adsorbate-free W(110) against non-crystalline Si3N4 with 4.3 NH2 and 4.3 NH per square nanometre, initial uptake of HfCl4 after the inhibitor (dimethylamino)trimethylsilane (100 Pa; a full layer wherever it stays), gas-phase precursor at a pressure of 10 Pa
functional: transition-state theory on optB88-vdW//r2SCAN+rVV10 (no better than guessing on published processes)
remark: r2SCAN+rVV10 missed its lab check on sticking probabilities; first steps on ideal surfaces, not a film's selectivity; one patch of a glass that a learned potential made; the limits are for a further step that takes 1 s or no time; the slab has a lower form; this approach missed its lab check on selectivity; uptake on Si3N4 may be too high; uptake on W(110) is rough
lower limit of log10 of the uptake-rate ratio W(110)/Si3N4 at 350 °C: -6.6
upper end of the range of log10(rate on W(110) / rate on Si3N4) for uptake at 350 °C: -5.3